Ce-doped orthorhombic Pbcn HfO2 with 6.25% of cation sites doped, 0% biaxial strain relative to the polar phase's (001) plane, lowest-energy orientation for this phase, one Hf30Ce2O64 SQS cell by r²SCAN+rVV10 (remark: not checked against measurements) → energy relative to the polar orthorhombic Pca2_1 film 81.1 meV per formula unit
tetragonal (P42/nmc) HfO2 doped with 6.25 at.% Si (cation basis), 0% biaxial strain relative to the polar phase's (111) plane, lowest-energy orientation for this phase, one Hf30Si2O64 SQS cell by r2SCAN meta-GGA (remark: the same calculation in r2SCAN+rVV10 missed its lab check; the tetragonal cell is distorted, and is tetragonal only on average) → energy relative to the polar orthorhombic Pca2_1 film -11.6 meV per formula unit
non-polar Pbcn phase of HfO2, in-plane lattice fixed to the polar phase's (001) plane at -3% biaxial strain, most stable orientation of this phase by RPA@r²SCAN on r²SCAN+rVV10 geometries (remark: not checked against measurements) → energy relative to the polar orthorhombic Pca2_1 film -6.0 meV per formula unit
Ce-doped orthorhombic Pbcn Hf0.5Zr0.5O2 with 6.25% of cation sites doped, -2% biaxial strain relative to the polar phase's (001) plane, lowest-energy orientation for this phase, one Hf15Zr15Ce2O64 SQS cell by GGA-PBEsol (remark: not checked against measurements) → energy relative to the polar orthorhombic Pca2_1 film 51.6 meV per formula unit
monoclinic (P21/c) ZrO2 with Sc on 6.25% of the cation sites and compensating vacancies on 1.56% of the O sites, clamped to the polar phase's (001) plane at 0% biaxial strain, in its own lowest orientation, one quasi-random Zr30Sc2O63 cell by DFT-LDA (remark: not checked against measurements) → energy relative to the polar orthorhombic Pca2_1 film -34.3 meV per formula unit
antipolar o-Hf0.5Zr0.5O2 (Pbca) with 3.12% Ca cation substitution compensated by 1.56% vacancies on the O sublattice, -1% biaxial strain relative to the polar phase's (001) plane, lowest-energy orientation for this phase, one Zr16Hf15CaO63 SQS cell by HSE06 on r²SCAN+rVV10 geometries (remark: not checked against measurements) → energy relative to the polar orthorhombic Pca2_1 film -15.2 meV per formula unit
tetragonal (P42/nmc) HfO2 with Mg on 3.12% of the cation sites and compensating vacancies on 1.56% of the O sites, clamped to the polar phase's (111) plane at -2% biaxial strain, in its own lowest orientation, one quasi-random Hf31MgO63 cell by DFT-LDA (remark: the same calculation in r2SCAN+rVV10 missed its lab check; the tetragonal cell is distorted, and is tetragonal only on average) → energy relative to the polar orthorhombic Pca2_1 film 24.6 meV per formula unit
strontium-doped HfO2 in the polar Pca2_1 phase, Sr on 3.12% of cation sites with compensating V_O on 1.56% of O sites, -1% biaxial strain relative to the polar phase's (001) plane, lowest-energy orientation for this phase, one Hf31SrO63 SQS cell by DFT-LDA (remark: not checked against measurements) → energy relative to the polar orthorhombic Pca2_1 film 0.0 meV per formula unit
Ba-doped m-HfO2 (P21/c), 3.12 cat% Ba, with 1.56% compensating O vacancies, 0% biaxial strain relative to the polar phase's (001) plane, lowest-energy orientation for this phase, one Hf31BaO63 SQS cell by r²SCAN+rVV10 (remark: not checked against measurements) → energy relative to the polar orthorhombic Pca2_1 film -24.3 meV per formula unit
m-phase ZrO2 (P21/c) with a titanium content of 6.25% of all cations, +1% biaxial strain relative to the polar phase's (001) plane, lowest-energy orientation for this phase, one Zr30Ti2O64 SQS cell by r²SCAN+rVV10 (remark: not checked against measurements) → energy relative to the polar orthorhombic Pca2_1 film -31.7 meV per formula unit
monoclinic (P21/c) Hf0.5Zr0.5O2, clamped to the polar phase's (111) plane at -2% biaxial strain, in its own lowest orientation, one quasi-random Hf16Zr16O64 cell by GGA-PBEsol (remark: not checked against measurements; the monoclinic phase is strongly distorted) → energy relative to the polar orthorhombic Pca2_1 film 0.9 meV per formula unit
monoclinic (P21/c) ZrO2, clamped to the polar phase's (111) plane at 0% biaxial strain, in its own lowest orientation by HSE06 on r²SCAN+rVV10 geometries (remark: not checked against measurements; the monoclinic phase is strongly distorted) → energy relative to the polar orthorhombic Pca2_1 film 16.1 meV per formula unit
Ca-doped m-ZrO2 (P21/c), 3.12 cat% Ca, with 1.56% compensating O vacancies, +2% biaxial strain relative to the polar phase's (001) plane, lowest-energy orientation for this phase, one Zr31CaO63 SQS cell by GGA-PBEsol (remark: not checked against measurements) → energy relative to the polar orthorhombic Pca2_1 film -76.5 meV per formula unit
tetragonal (P42/nmc) Hf0.5Zr0.5O2 with Mg on 3.12% of the cation sites and compensating vacancies on 1.56% of the O sites, clamped to the polar phase's (111) plane at +3% biaxial strain, in its own lowest orientation, one quasi-random Zr16Hf15MgO63 cell by GGA-PBEsol (remark: the same calculation in r2SCAN+rVV10 missed its lab check; the tetragonal cell is distorted, and is tetragonal only on average) → energy relative to the polar orthorhombic Pca2_1 film -6.6 meV per formula unit
Hf0.5Zr0.5O2:Ge (Pca2₁, Ge on 6.25% of cation sites), -1% biaxial strain relative to the polar phase's (111) plane, lowest-energy orientation for this phase, one Hf15Zr15Ge2O64 SQS cell by r²SCAN+rVV10 (remark: not checked against measurements) → energy relative to the polar orthorhombic Pca2_1 film 0.0 meV per formula unit
Hf0.5Zr0.5O2 in the tetragonal P42/nmc structure with Al replacing 6.25% of the cations, charge-balanced by vacancies on 1.56% of the O sites, -1% biaxial strain relative to the polar phase's (111) plane, lowest-energy orientation for this phase, one Hf15Zr15Al2O63 SQS cell by DFT-LDA (remark: the same calculation in r2SCAN+rVV10 missed its lab check; the tetragonal cell is distorted, and is tetragonal only on average) → energy relative to the polar orthorhombic Pca2_1 film -3.2 meV per formula unit